1. AlN, Zr–B defect pair (Zr<sub>Al</sub>–B<sub>Al</sub>), charge 0, spin 1/2, about C1 symmetry, nucleus: Al with 4 N at 1.87 to 1.94 Å, 2.89 Å from the atom with the most spin: PBEsol on HSE06 geometries (remark: the isotropic part lacks core polarization) isotropic ²⁷Al hyperfine coupling a 1.43 MHz, axial ²⁷Al hyperfine coupling b (A∥ = a + 2b) 3.17 MHz
2. α-Al<sub>2</sub>O<sub>3</sub> (R-3c), Zn–C defect pair (Zn<sub>Al</sub>–C<sub>Al</sub>), charge +3, spin 3/2, about C3 symmetry, nucleus: Al with 6 O at 1.81 to 2.03 Å, 1.93 Å from the atom with the most spin, mean of 3 alike: DD-PBE0 on HSE06 geometries (remark: a state with opposed spins is lower; the ground state is unsure; the isotropic part lacks core polarization) isotropic ²⁷Al hyperfine coupling a -7.88 MHz, axial ²⁷Al hyperfine coupling b (A∥ = a + 2b) 0.44 MHz